First-principles data

According to PBEsol on HSE06 geometries, vanadium at the Al position in alpha-Al2O3 (charge 0, spin 1, about C3 symmetry, nucleus: V with 6 O at 1.94 to 2.03 Å, part of the defect and with the most spin) (remark: not checked against measurements) has an eQV_zz/h (⁵¹V) of -9.13 MHz.

At the HSE level, F on C's site next to vanadium (V, which isn't a vacancy) on Si's site in 4H-SiC (space group P63mc) (4H polytype, charge -1, spin 3/2, on the hexagonal site of Si and the quasi-cubic site of C, about Cs symmetry, nucleus: V with 1 F at 1.97 Å and 3 C at 2.04 to 2.13 Å, part of the defect and with the most spin) (remark: not checked against measurements) shows an eQV_zz/h (⁵¹V) of 7.78 MHz and a η_EFG of 0.89.

At the PBEsol on HSE06 geometries level, vanadium (V, which isn't a vacancy) on In's site in bixbyite In2O3 (space group Ia-3) (charge 0, spin 1, on the In site with 6 O at a mean 2.19 Å, about C2 symmetry, nucleus: V with 6 O at 2.02 to 2.15 Å, part of the defect and with the most spin) (remark: not checked against measurements) shows an eQV_zz/h (⁵¹V) of 6.42 MHz.